We ran rev-vdW-DF2 on an ordered monolayer of the carboxylic acid C12H24O3 (R-COOH → RCOO* + ½ H2, R = 11-hydroxyundecyl) on bare (111)-oriented rhodium surface (surface density 4.02 molecules per nm², 1 in each cell) (remark: this kind of calculation missed its lab check; such tilts were far too large) and found that its cant angle of the chains from the surface normal is 46 degrees.
When the reaction SiCl4 → SiCl3* + Cl* (dissociative adsorption) on bare α-Al2O3(0001) (1.37 nm² cell) is calculated with transition-state theory on rev-vdW-DF2//r²SCAN+rVV10 (remark: r2SCAN+rVV10 missed its lab check on barriers), the log10 k for the surface reaction of the adsorbed reactant (k in s⁻¹, 300 °C) is 6.6 and the log10 k for the surface reaction of the adsorbed reactant (k in s⁻¹, 400 °C) is 7.4.
When a Ge atom (in Cl3Ge; bonded to 3 Cl, and to O of the surface) of reacted GeCl4 (split into Cl3Ge (on O and Zr) and Cl (on Zr)) on clean (1̄11) face of ZrO₂ in the monoclinic phase (surface coverage 0.75 nm⁻²) is calculated with HSE06 ΔSCF on r²SCAN+rVV10 geometries (remark: not checked against measurements; a 3p hole stands in for the 3d one; other products may be lower), the germanium 3d5/2 core-electron binding energy shift (ΔCEBE) from Ge bonded to 4 Cl in gaseous GeCl₄ is -1.28 eV.
When the reaction GeCl3* → GeCl2* + Cl* (decomposition of an adsorbed fragment; the group's Cl moves to a surface Si atom that is two bonds from its site, and its Ge atom bonds to a surface Si atom that is two bonds from its site) at the two atoms of one dimer (Si-GeCl3 and Si-Cl) on otherwise bare Si(001)-(2×1) (A = 2.36 nm² per surface cell) is calculated with transition-state theory on r²SCAN+rVV10 (remark: this method missed its lab check on barriers; may be too high, as neighbouring dimers tilt alike at a saddle; the path was followed in a higher electronic state; the surface rearranged as it relaxed), the lg(k/s⁻¹), path start → TS, at 400 °C is 10.4, the lg(k/s⁻¹), path start → TS, at 600 °C is 11.1, the lg(k/s⁻¹), path start → TS, at 800 °C is 11.4 and the lg(k/s⁻¹), path start → TS, at 1000 °C is 11.7.
We ran rev-vdW-DF2//r²SCAN+rVV10 on the reaction Al(N2H4)2* + 3 F* → AlF3(N2H4)2(g) at the added Al atom (originally bonded to 5 F) on α-AlF₃(011̄2) with a single AlF₃ ad-unit (surface area of 1.92 nm² per cell) (remark: not checked against measurements; a state may be metastable) and found that its desorption energy of the volatile etch product is 4.05 eV.
When a gain peak (mostly the Si-H stretch of SiH bonded to three Mo) in the infrared difference spectrum (after less before, reacting groups only, field normal to the surface, 20 cm-1 line width) of the step Si2H6 → SiH3* + SiH3* on Mo(110) with no preadsorbed species (in-plane cell area of 1.1 nm²) is calculated with r²SCAN+rVV10 (remark: such values missed their lab check in r2SCAN+rVV10; the product may have lower forms), the harmonic normal-mode frequency is 2194 cm^-1.
When the band of the symmetric Mo-O stretch of O bonded to Hf and Mo (one mode per cell) at the reacting site after the step O-MoO2Cl* + H2O → O-MoO2(OH)* + HCl (earlier: MoO2Cl2 binds at O-H and loses Cl as HCl) on hydroxylated monoclinic HfO2(-111), with 2.3 terminal OH and 2.3 bridging OH per nm² (1.3 nm² cell) is calculated with rev-vdW-DF2 (remark: the product may have lower forms), the average bond length for the stretching mode is 1.772 Å.
We ran PBEsol on randomly distributed substitutional F on Ru sites in Ru in P6_3/mmc, #194 (N_defects/N_sites = 3.1/100) (remark: many defects may have changed form on relaxing) and found that its density ρ is 12.4 g/cm^3 and its volume change relative to the perfect crystal with the same number of lattice sites (uncertainty at least 0.5 percentage points) is -0.1 %.
We ran PBEsol on HSE06 geometries on a fluorine–fluorine defect pair (F_{N}–F_{N}) in wurtzite gallium nitride (charge +1, spin 1/2, about C1 symmetry, nucleus: Ga with 3 N at 1.97 to 1.99 Å and 1 Ga at 2.51 Å, 3.13 Å from the atom with the most spin) (remark: this charge is never the stable one; the sign means little, as η is near 1) and found that its nuclear quadrupole coupling constant (NQCC) of gallium-69 is 19.8 MHz.
We ran LC-ωPBE-D3(BJ)/SMD//B3LYP-D4 on the reaction H₃PO₄ + Hf(OH)₃(OHfF₃) → P(O)(OH)₂(OHfF₃) + Hf(OH)₄ in aqueous solution (solutes in molecular (undissociated) form, 1 M in pure water, implicit solvation only) (remark: checked against only a few measurements) and found that its Gibbs free energy of reaction at 25 °C is -1.4 kJ mol⁻¹.
We ran transition-state theory with Eckart tunneling on ωB97M-V//ωB97X-D3(BJ) on the gas-phase protolysis SiH(N(CH3)2)(OH)2 + H2O → Si(N(CH3)2)(OH)3 + H2 (remark: this method missed its lab check on rates) and found that its high-pressure-limit log₁₀(reaction efficiency per collision) at 100 °C is -22.2, its high-pressure-limit log₁₀(reaction efficiency per collision) at 200 °C is -18.7, its high-pressure-limit log₁₀(reaction efficiency per collision) at 300 °C is -16.4 and its high-pressure-limit log₁₀(reaction efficiency per collision) at 400 °C is -14.7.
We ran DD-PBE0 on HSE06 geometries on C on Si's site next to interstitial Na in α-quartz SiO2 in P3221 (charge 0, spin 1/2, about C1 symmetry, nucleus: Si with 4 O at 1.60 to 1.65 Å, 2.69 Å from the atom with the most spin) and found that its local spin population from Voronoi analysis is 0.003 electrons.
We ran r²SCAN with half a core hole on an O atom (neighbours Ga at 1.84 Å (which has 4 O), Zn at 1.99 Å (5 O), Zn at 2.05 Å (4 O), Zn at 2.11 Å (4 O)) in amorphous Ga-Zn oxide (Ga:Zn = 1:1) (defect-free, quenched sample 7, 1 eV broadening, energy scale calibrated to ZnO's measured peak) (remark: such values missed their lab check; a learned potential made the glass) and found that its onset energy of the oxygen K-edge NEXAFS spectrum at the 0.25 Mb level is 532.38 eV, its centroid energy of the O K-edge absorption spectrum between 528 and 548 eV is 539.12 eV, its E_peak (O K-edge XAS, peak 1 of 2) is 535.9 eV and its O K-edge photoabsorption peak location (no. 2 of 2) is 542.3 eV.
When the reaction SiH₄* + I* → SiH₃* + HI* on Si-terminated NbSi₂(101̄2) precovered with 5.2 I per nm² (in-plane cell area 1.53 nm²) is calculated with optB88-vdW//rev-vdW-DF2 (remark: the same calculation in rev-vdW-DF2 missed its lab check on clean surfaces' barriers; the layer rearranges into a higher form than its reference, and a lower one may exist; an adsorbed state may be short-lived; the barrier may be too high, as the path starts above the reactants' lowest state), the reverse reaction barrier with respect to separately adsorbed products is 1.77 eV.
When an O atom (bonded to 1 In, 1 Ga and 1 Zn; 3.29 Å from the defect) at an O vacancy holding one H (charge -1; as H on metal; the missing O was bonded to 3 In; nearest metals In at 1.7 Å, In at 1.8 Å, In at 2.2 Å, Zn at 3.1 Å and In at 3.2 Å) in InGaZnO₄ in the amorphous phase is calculated with r2SCAN (remark: not checked against measurements; a learned potential made the glass; it may ionize in a larger cell; metals trap two of the electrons, and in HSE06 such forms are almost never as stable as charge +1; without the cell's charged background, about 0.2 eV higher per unit of positive charge; with the core hole its sign may differ), the ΔEB(O 1s, initial state) with respect to the pristine-film O average is -0.39 eV and the initial-state oxygen 1s core-electron binding energy minus that of the same atom without the defect is -0.38 eV.
We ran PBEsol + transition-state theory with r²SCAN vibrations on a single Pd vacancy on Si-terminated PdSi(100) (MnP type) (ideal bulk-truncated surface) (remark: the same calculation in r2SCAN missed its lab check on pure metals' adatoms; its lowest form is Si vacancy plus Si on Pd's site; another, rearranged cut of this plane is lower; this ideal face wouldn't be stable in equilibrium) and found that its log10 of the surface-defect hopping diffusivity in cm²/s at 300 °C, transverse to [010] is -12.3.